crystal, space group, case, theory, remark, result
beta-Si3N4, P63/m, "(O_i + O_i) complex, charge -1, C1 symmetry, local vibrational mode: the only one, mainly a stretch of N-N", PBEsol at r2SCAN's lattice, -, harmonic wavenumber 1247 cm-1
atomic I adsorbed on N-terminated ε-TaN(10-11), -, -, rev-vdW-DF2, -, shortest bond from adsorbate I to surface Ta 2.83 Å
Os2B3, P63/mmc, r2SCAN-relaxed structure, PBEsol + Boltzmann transport with a constant mean free path, the same calculation in r2SCAN missed its lab check, ordinary weak-field Hall coefficient at 295 K (negative if electron-like) (field along a) 6.14 ×10⁻¹⁰ m³/C; ordinary weak-field Hall coefficient at 295 K (negative if electron-like) (field along c) -2.88 ×10⁻¹⁰ m³/C; ordinary weak-field Hall coefficient at 295 K (negative if electron-like) (averaged over directions) 3.13 ×10⁻¹⁰ m³/C
Langmuir–Hinshelwood step cyclo[C(CHCH2)CHCH(O)CHCHCH](a) + O(a) → cyclo[C(CCH2)CHCH(O)CHCHCH](a) + OH(a) over Mo(111), -, -, harmonic transition-state theory on rev-vdW-DF2, this method missed its lab check on barriers, "log10 of the forward rate constant in s⁻¹ (200 °C, per site at unit coverages) 2.8; log10 of the forward rate constant in s⁻¹ (300 °C, per site at unit coverages) 4.6; log10 of the forward rate constant in s⁻¹ (400 °C, per site at unit coverages) 5.8; log10 of the backward rate constant in s⁻¹ (300 °C, per site at unit coverages) 10.7"
InGaZnO4, P2/m, "Se on O's site, with its cations ordered, on the O site with 2 Ga + 2 Zn neighbours at a mean 2.03 Å, net spin 1 μB at charge +3 and 0 μB at charge +2, in a metastable form at charge +3", hybrid DFT (HSE06), one charge is never the lowest (negative U); one charge would lose its carrier to a band; such values missed their lab check, "effective phonon energy (charge +3, along the +3/+2 configuration coordinate) 17 meV; relaxation energy (charge +2, from the geometry of charge +3) 1.25 eV; Huang Rhys factor (charge +2, from the geometry of charge +3) 54; effective phonon energy (charge +2, along the +3/+2 configuration coordinate) 20 meV; emission width at 0 K (electron capture at charge +3) 0.48 eV"
reaction Al(iPr-amd)I2* → AlI2* + iPr-amd* on Al-terminated θ-CuAl2(001), -, "iPr-amd: N,N'-diisopropylacetamidinate", optB88-vdW//rev-vdW-DF2, this method puts whole depositions too far uphill, reaction energy (each species adsorbed separately) -0.50 eV
one adsorbed Pt atom on an Ti(0001) substrate, -, before reaction with the surface, DFT (PBEsol), the same calculation in r2SCAN+rVV10 missed its lab check; includes a change of the slab's own moment; the program warned about an electronic state; the slab's magnetism may be an artefact, binding energy against the free atom (positive if bound) 7.91 eV
SiF3⁺ + NH3 dissociation channel of isolated SiF3(NH3)⁺, -, -, ωB97M-V//ωB97X-D3(BJ), not checked against measurements, dissociation energy at 0 K 4.04 eV